Task: estimate the TASK result for P on Si's site with added H near the interface of nitrided SiO2 on 4H-SiC(11-20) (depth 2.2 Å in 4H-SiC, interface 1) (remark: one site in one model; its depth differs with its charge; the same calculation in HSE06 missed its lab check).
Answer: (+2/0) charge transition level above the VBM of 4H-SiC 1.90 eV

Q: What does DD-PBE0 on HSE06 geometries give for ruthenium incorporated on the gallium sublattice in 3C-gallium monophosphide (charge -1, spin 1, about C3v symmetry, nucleus: Ga with 4 P at 2.34 to 2.37 Å, 3.85 Å from the atom with the most spin, mean of 6 alike) (remark: the ground state is unsure; the isotropic part lacks core polarization)?
A: The A_iso(⁶⁹Ga) is 71.2 MHz and the ⁶⁹Ga anisotropic hyperfine parameter b (A∥ = a + 2b) is 2.57 MHz.